According to r2SCAN+rVV10, monoclinic InTeI (space group P21/c) (T = 300 K) has a 100 × F_cubic/F_harmonic at classical thermal displacements of 20, a percent of heat-carrying phonon scattering due to four-phonon processes of 19 and an off-diagonal contribution to lattice thermal conductivity in percent of 10.
At the DFT-r2SCAN level, rhombohedral SrAl2Sb2O7 (space group R32) (T = 600 K) shows a 100 × F_cubic/F_harmonic at classical thermal displacements of 23, a percent of heat-carrying phonon scattering due to four-phonon processes of 18 and an off-diagonal contribution to lattice thermal conductivity in percent of 16.
At the DFT-r2SCAN level, monoclinic GeNb2O6 (space group Cc) (T = 600 K) shows a 100 × F_cubic/F_harmonic at classical thermal displacements of 20, a percent of heat-carrying phonon scattering due to four-phonon processes of 9 and an off-diagonal contribution to lattice thermal conductivity in percent of 32.
At the DFT-r2SCAN level, monoclinic wolframite-type CuWO4 (T = 600 K) shows a 100 × F_cubic/F_harmonic at classical thermal displacements of 20, a percent of heat-carrying phonon scattering due to four-phonon processes of 16 and an off-diagonal contribution to lattice thermal conductivity in percent of 14.